Task: estimate the r2SCAN result for SnC (space group Imm2) (remark: without LO-TO splitting).
Answer: top optical phonon 977 cm⁻¹